Calculated properties

r²SCAN ΔSCF on r²SCAN+rVV10 geometries run on pristine tungsten (110) substrate, C atom (in CH3; bonded to 3 H, and to 3 W of the surface) of the adsorbed product of the step SiMe3* → SiMe2* + Me* (earlier: SiMe3(NMe2) dissociates at its bond to NMe2), coverage 0.88 per nm² (remark: not checked against measurements; the product may have lower forms) finished: core-level C 1s binding-energy shift (relative to C bonded to 3 H and Si in gaseous SiMe3(NMe2), after adding the adsorbate-free surface's work function) = -0.22 eV
DFT (LDA) run on t-phase ZrO2 (P42/nmc) with 12.5% Al (cation-site basis) and 3.12% compensating O vacancies (O-site basis), clamped to the polar phase's (111) plane at +2% biaxial strain, in its own lowest orientation, one quasi-random Zr28Al4O62 cell (remark: not checked against measurements; the tetragonal cell is distorted, and is tetragonal only on average) finished: pseudocubic short-axis length = 5.033 Å, middle pseudocubic lattice parameter = 5.058 Å, largest pseudocubic lattice parameter = 5.162 Å
DD-r²SCAN run on hafnium oxide (Pca2_1, No. 29), N-on-O substitution, on the O site with 3 Hf neighbours at a mean 2.10 Å, net spin 1 μB at charge 0 and 0 μB at charge -1, in a metastable form at charge -1 (remark: such values missed their lab check) finished: classical (Franck-Condon) emission energy for radiative electron capture at charge 0 = 2.78 eV, E_opt (vertical), electron photoionization to the conduction band from charge -1 = 5.30 eV, vertical transition energy for radiative hole capture, initial charge state -1 = 1.57 eV, vertical hole photoionization energy of the defect in charge state 0 = 4.09 eV
r²SCAN on HSE06 geometries run on MgO (Fm-3m), B on Mg's site next to a vacancy of O, charge 0, spin 1/2, about Cs symmetry, nucleus: O with 5 Mg at 1.96 to 2.05 Å, 2.81 Å from the atom with the most spin, mean of 2 alike finished: oxygen-17 quadrupole coupling constant (QCC) = 1.60 MHz, ∫(ρ↑ − ρ↓) dV over the atom's Voronoi cell = 0.036 electrons
r²SCAN+rVV10 run on a-SiO2 with 4.1 surface OH sites per nm², band of the Si-O stretch of OH bonded to Si (mixed with the motion of the slab's own bonds; the lower in wavenumber of 2 such; one mode per cell) at the reacting site after the step O-H* + O-HfI3* → (O)2HfI2* + HI (earlier: HfI4 binds at O-H and loses I as HI), 1.5 nm² cell (remark: one small patch, and a learned potential made the glass; the product may have lower forms) finished: ⟨d⟩ of the stretching bonds = 1.622 Å, axial component of the bond's Cartesian interatomic force constant = 27.6 eV/Å², participation of the named motion in the band = 63 %
DFT-HSE06 run on a C dangling bond (backed by three Si) with Al in place of the C near the interface of SiO2 on the polar faces of 4H-SiC, 0.9 Å into the 4H-SiC from interface 2, the C face, (000-1), of 4H-SiC against SiO2 (remark: one site in one model; includes a wider rearrangement of the stack; its depth differs with its charge; a hybrid's energy for a metal is a doubtful reference; not checked against measurements) finished: passivation reaction energy (negative if exothermic) exchanging atoms with fcc Al and graphite (Fermi level at mid-gap of 4H-SiC) = 3.00 eV
HISS run on interstitial O near the interface of amorphous Al2O3 on amorphous SiO2, 0.9 Å into the amorphous Al2O3 from interface 2, bonded to 4 Al at charge +2, bonded to 4 Al at charge -2 (remark: one site in one model; the defect moves or rebonds away from this site; not converged with the cell's size; a charge may be bound only by the small cell; the same calculation in HSE06 missed its lab check) finished: effective electron correlation energy, U_eff, of the defect in charge state 0 = 1.76 eV
r²SCAN ΔSCF on r²SCAN+rVV10 geometries run on adsorbate-free In2O3(111) in the bixbyite structure, O atom (bonded to H and C; donating an H bond to O) of intact adsorbed acetic acid, coverage 0.56 per nm² (remark: at best metastable, as a reacted form is lower) finished: BE(O 1s) relative to E_vac of the surface prior to adsorption (single-line experimental calibration) = 537.02 eV, O 1s binding energy shift relative to the substrate peak = 2.08 eV, O 1s initial-state shift vs. the substrate line = 0.02 eV, relaxation contribution to the O 1s chemical shift with respect to the substrate peak = 2.06 eV
rev-vdW-DF2 run on HCOOH(ads) → CHOH(ads) + O(ads) on Mo(321) at a N(CH3)2 precoverage of 3.6 nm⁻², 1.11 nm² cell (remark: not checked against measurements; an adsorbed state may be short-lived) finished: reaction energy with each species adsorbed separately = -0.96 eV
PBE0-D3(BJ)//ωB97X-D3(BJ) run on hfac⁺ (rearranged) + Pd(NH2) + 2 e⁻ dissociative-ionization channel of e⁻ + Pd(NH2)(hfac) in the gas phase, hfac: hexafluoroacetylacetonato (remark: not checked against measurements) finished: thermodynamic threshold energy at 0 K = 13.21 eV
r²SCAN with a full core hole run on melt-quenched amorphous InGaZnO4 (quench rate 270 K/ps), mean spectrum of 8 random O atoms, defect-free, quenched sample 7, 1 eV broadening, energy scale calibrated to ZnO's measured peak (remark: such values missed their lab check; a learned potential made the glass) finished: oxygen K-edge XAS onset (0.25 Mb cross-section threshold) = 532.06 eV, centre of gravity of the oxygen K-edge X-ray absorption spectrum over 528–548 eV = 538.65 eV, O K-edge absorption peak energy (single peak) = 534.8 eV
r²SCAN+rVV10 run on TiN(100) clean surface, reaction CoCp2 → Co(C5H5)* + C5H5* (dissociative adsorption), 1.16 nm² cell (remark: this method missed its lab check on barriers; its electronic state is in doubt) finished: energy barrier measured from the adsorbed state = 0.59 eV, ΔE‡ measured from the infinitely separated reactants = -0.38 eV, barrier for the reverse reaction = 1.58 eV, overall kinetic barrier (largest cumulative energy climb between any state and a later one) = 0.59 eV
ωB97M-V/SMD//B3LYP-D4 with no outer waters run on [La(NH2OH)(OH)(H2O)6]2+ cation in aqueous media, square antiprismatic, singlet, ligand bound by 1 amine N, protonated at O on N; ligand, in any protonation state: hydroxylamine finished: E(HOMO) = -10.019 eV, E_LUMO (possibly a diffuse state) = 0.284 eV, ΔG_solv (implicit solvent) = -966.3 kJ/mol, dipole moment μ about the centre of mass = 11.04 D
PBEsol on r²SCAN geometries run on bare amorphous Al2O3, one impact of a neutral 25 eV Ar atom, incident along the normal, aimed at a point 0.1 Å from the middle of the widest gap between the top atoms, on a line that passes 0.60 Å from O 1.6 Å below the top and 1.78 Å from Al 1.7 Å below the top, slab at 0 K (remark: not checked against measurements; one trajectory, not a mean; a learned potential made the glass; too near zero to tell its sign) finished: net energy change of the relaxed slab plus any departed species at rest, relative to the pristine slab and the free projectile = 0.06 eV
r²SCAN on HSE06 geometries run on cubic yttrium oxide, Al–Al complex (Al_Y–Al_Y), charge +1, spin 1/2, on the Y site with 6 O at a mean 2.28 Å and the Y site with 6 O at a mean 2.28 Å, about C1 symmetry (remark: a lower, rearranged state exists) finished: integrated spin density summed over all Al sites = -0.01 electrons, integrated spin density summed over all O sites = 1.03 electrons, integrated spin density summed over all Y sites = -0.01 electrons
optB88-vdW//rev-vdW-DF2 run on RuCl2(CO)3 adsorbed on the Ru(0001) surface precovered with 10.1 × 10^14 O atoms/cm², 1.59 nm² cell (remark: the same calculation in rev-vdW-DF2 missed its lab check on clean surfaces) finished: ΔE_ads (negative for stable adsorption) = -2.67 eV
DFT-HSE06 run on baddeleyite (zirconia), Hf–O complex (Hf_Zr–O_i), charge +1, spin 1/2, about C1 symmetry, nucleus: Zr with 8 O at 2.07 to 2.58 Å, 2.58 Å from the atom with the most spin (remark: this charge is never the stable one; the isotropic part is numerically unsure by about 3 MHz; the isotropic part lacks core polarization) finished: a_iso(⁹¹Zr) = 3.31 MHz
r²SCAN ΔSCF on r²SCAN+rVV10 geometries run on (001)-oriented anatase TiO2 after surface hydroxylation (4.7 × 10¹⁴ terminal OH groups/cm²), C atom (in C5H5Mg; bonded to H, 2 C and Mg; one of 5 alike) of the adsorbed product of the step O-H* + MgCp2 → O-Mg(C5H5)* + CpH, coverage 0.78 per nm² (remark: not checked against measurements; the real surface's full reconstruction is left out; the product may have lower forms) finished: chemical shift of the C 1s binding energy against C with H, 2 C and Mg neighbours in magnesocene vapour = -1.29 eV, C 1s initial-state shift with respect to C bound to H, 2 C and Mg in the gas-phase MgCp2 molecule = -0.34 eV, final-state relaxation contribution to the C 1s core-level binding-energy shift vs. gaseous MgCp2 (C bonded to H, 2 C and Mg) = -0.95 eV
PBEsol on HSE06 geometries run on gallium nitride, Fe–F complex (Fe_Ga–F_i), charge -1, spin 5/2, about Cs symmetry, nucleus: Ga with 4 N at 1.90 to 1.96 Å, 3.2 Å from the atom with the most spin, mean of 2 alike (remark: the isotropic part lacks core polarization) finished: isotropic hyperfine parameter a(⁶⁹Ga) = 7.69 MHz, anisotropic part (A∥ − a_iso)/2 of the ⁶⁹Ga hyperfine interaction = 0.98 MHz
rev-vdW-DF2 run on SiH2I2* → SiH2I* + I* step on RhSi(011) with Si termination, MnP prototype, axes b < a < c, and 8.8 Cl per nm² preadsorbed, 1.58 nm² cell (remark: a lower path may have been missed) finished: breaking Si-I bond distance at the TS = 2.95 Å, imaginary frequency of the transition state (magnitude, rigid slab) = 21 1/cm, transition-state net Bader charge of the adsorbate = 0.04 e, ZPE correction to the forward barrier = 0.01 eV
DFT-r2SCAN run on silicon (Fd-3m, No. 227), substitutional Ru on the Si site at the 90° Shockley partial dislocation, Burgers vector 1/6⟨112⟩, line along ⟨110⟩, glide plane (111), core structure: glide set, with the double-period reconstruction, one defect per 15.4 Å of line (remark: not checked against measurements) finished: (0/-1) transition level above the bulk valence band maximum for the defect at the dislocation core = 0.35 eV
RPBE on r²SCAN geometries run on titanium diboride (P6/mmm, No. 191), Cr-on-Ti substitution (remark: not checked against measurements; may not be converged with the cell's size) finished: heat of solution of chromium (references: bulk Cr and bulk Ti) = 2.48 eV
DFT-r2SCAN run on amorphous phase of In-Ga-Zn-O with 1:3:6 cation stoichiometry, O atom (bonded to 1 Ga and 2 Zn; 2.81 Å from the defect) at interstitial H (charge -1; as H on metal; nearest metals Zn at 1.6 Å, Zn at 1.8 Å, Ga at 2.5 Å, Zn at 3.1 Å and Zn at 3.3 Å) (remark: not checked against measurements; a learned potential made the glass; usually not the lowest form at this charge; without the cell's charged background, about 0.2 eV higher per unit of positive charge; with the core hole its sign may differ) finished: initial-state O 1s core-level shift (CLS) from the mean O binding energy in the defect-free film = -0.39 eV, initial-state O 1s core-level shift (CLS) from the same atom's binding energy in the pristine structure = 0.16 eV
DFT-r2SCAN run on antimony-doped TiO2 in the anatase (I41/amd) structure (Sb on 3.12% of Ti sites, 9.1×10²⁰ Sb atoms per cm³), periodic array of neutral dopants, at the undoped r2SCAN lattice, no spin-orbit coupling (remark: the same calculation in HSE06 missed its lab check) finished: rigid-band electron optical effective mass of the undoped host at equal carrier density = 0.878 m0, rigid-band unscreened plasma energy of the pristine host at equal electron density = 1.20 eV
HSE06 ΔSCF run on Si4O5N2 on Si(001), Si atom (bonded to 3 Si at 2.37 to 2.44 Å; 3.2 Å from the defect's centre; 0.8 Å into the Si from the interface) at an O vacancy with added H (charge -1; 2.1 Å into the amorphous Si4O5N2 from the interface) in a stack (remark: atoms' shifts narrowly missed their lab check; one small model of the interface; the frozen core made Si's shifts 12% too large in test molecules) finished: ΔE_B(Si 2p) referenced to the mean E_B inside the Si without the defect = -1.36 eV
DFT (LDA) run on anatase TiO2 with 3 Sb for Ti and 1 Li for Ti in 16 formula units, lowest arrangement found, stress-free, space group C2, the ideal anatase cell's axes a ≤ b (remark: the same calculation in r2SCAN+rVV10 missed its lab check) finished: soft-mode frequency (E ∥ a) = 268 1/cm, b-axis soft-mode frequency = 268 1/cm, soft TO mode frequency for E ∥ c = 349 1/cm, soft-mode fraction of the ionic dielectric constant along a = 0.08, soft-mode share of the b-axis lattice permittivity = 0.08, relative contribution of the soft mode to the lattice dielectric constant along c = 0.29
DD-r²SCAN run on 3C-SiC (F-43m), Al on Si's site next to Al on Si's site, in its lowest form at each charge (remark: not checked against measurements) finished: lowest principal value of the elastic dipole tensor for q = -1, E_F = E_VBM (positive = expansive) = 4.1 eV, elastic dipole P_mid (intermediate eigenvalue, positive for outward expansion of the crystal), charge -1, E_F = VBM = 14.3 eV, highest elastic dipole principal value for the defect with charge -1, Fermi level at the top of the valence band (expansion positive) = 14.5 eV
CCSD(T)//ωB97X-D3(BJ) run on Ta(SiH3)Cl3 + Cl⁺ + 2e⁻ channel in the electron ionization of gas-phase Ta(SiH3)Cl4 (remark: not checked against measurements) finished: thermodynamic threshold energy at 0 K = 16.76 eV
r²SCAN-D4//ωB97X-D3(BJ) run on the product complex of the gas-phase protolysis YCl3 + HI → YCl2I + HCl, singlet (remark: not checked against measurements) finished: relative enthalpy at 298 K (vs. separated reactants) = -56.9 kJ/mol
LAK on r²SCAN geometries run on amorphous gallium zinc oxide with an atomic Ga:Zn ratio of 1:5, Zn atom (bonded to 4 O; 2.74 Å from the defect) at an O vacancy with one H 2.4 Å away (charge -1; as H on metal; the missing O was bonded to 4 Zn; the metals nearest to the vacant site are Zn at 1.6 Å, Zn at 1.6 Å, Zn at 1.8 Å, Zn at 2.3 Å and Zn at 3.2 Å) (remark: such values missed their lab check; a learned potential made the glass; the structure isn't a minimum in HSE06; it may ionize in a larger cell; metals trap two of the electrons, and in HSE06 such forms are almost never as stable as charge +1; the sign means little, as η is near 1) finished: ⁶⁷Zn NQCC (C_Q) = 25.1 MHz
BEEF-vdW on rev-vdW-DF2 geometries run on pristine (111) facet of Ag, ordered monolayer of the alcohol C4H10O (R-OH → RO* + ½ H2, R = butyl), 5.56 molecules per nm², 2 per cell (remark: this kind of calculation missed its lab check; such changes were mostly too negative) finished: change in work function after coating (Δφ) = -0.47 eV
optB88-vdW//rev-vdW-DF2 run on reaction Rh(C2H4)2(acac)* → Rh(CH3C(O)CHC(CH2)O)(C2H4)2* + H* on Rh(211) precovered with 11.2 H per nm², 1.78 nm² cell, acac: acetylacetonate (remark: the same calculation in rev-vdW-DF2 missed its lab check on clean surfaces' barriers; it binds differently on the clean surface) finished: transition-state destabilisation relative to the clean surface, both energies referenced to the gas (positive = less stable) = 0.83 eV